First-principles data

Crystal	Symmetry	Case	Functional	Remark	Result
CaFeAs2O6	R3	-	GGA-PBEsol	-	formation energy from the elements -1.50 eV per atom
MgZn3S4	P-43m	-	GGA-PBEsol	-	reciprocal of the direction-averaged inverse hole effective mass 0.418 m₀; Voigt–Reuss–Hill shear modulus 28.65 GPa; aggregate Young's modulus Y (VRH) 75.97 GPa; elastic modulus C11 95.86 GPa; elastic modulus C12 61.14 GPa
CsCu2P	I4_1/amd	-	HSE	doubtful	reciprocal of the direction-averaged inverse hole effective mass 0.884 m₀
Y6As2SbBi3	C2/m	-	HSE	doubtful: it includes the strain energy of another functional's geometry	formation energy from the elements -1.39 eV per atom
Ag2ZnSiO4	Pc	+1.6% biaxial strain in the (001) plane, other dimensions held	GGA-PBEsol	doubtful	reciprocal of the direction-averaged inverse hole effective mass 3.374 m₀
Mg2PbZnS4	P3m1	on the lattice of Mg2HgZnS4	HSE	-	computed bandgap 2.15 eV
Nb6MoRu	Pmmm	-	MS-PBEl	doubtful: it includes the strain energy of another functional's geometry	energy per atom referenced to the I4/mmm atomic arrangement 2.656 meV atom⁻¹
Ru2IrCo3Ni2	Pmmm	+0.75% biaxial strain in the (001) plane	GGA-PBEsol	-	maximum first-shell bond length around nickel 2.584 Å; perpendicular strain ε_⊥ along the (001) normal -0.761 %
CdGa4P4Se	Cm	-	HSE	-	computed lowest direct band-gap energy E_dir 2.134 eV; reciprocal of the direction-averaged inverse hole effective mass 0.255 m₀
Hf2TiSiC4	P3m1	P3m1 order with 30% unlike pairs	r²SCAN	-	average volume per atom 13.8 A^3/atom
CdPt4Zn3	I4/mmm	-	MACE-MPA-0 (machine-learned potential)	-	elastic modulus C44 62.94 GPa; Voigt-Reuss-Hill Poisson ratio ν_VRH 0.341; longitudinal wave speed c_L in a polycrystal 4.014 km/s; transverse acoustic velocity v_T in polycrystalline form 1.972 km/s; Debye temperature Θ_D from the average sound velocity 265.4 K
Ti3Pd3Ge2Si	Imm2	-	r²SCAN	-	formation energy from the elements -0.69 eV per atom